Simulation summary

Crystal, Space group, Case, Method, Result
Sr2CuNi2V3O12, C2/c, "(001) surface, on: cation", r2SCAN+U, E_ads(CO) on a metal or metalloid ion -1.46 eV
monoclinic Cs2 Ni1 S2 Te1, "P2₁/m, no. 11", -, r2SCAN+rVV10, average volume per atom 32.3 Å³/atom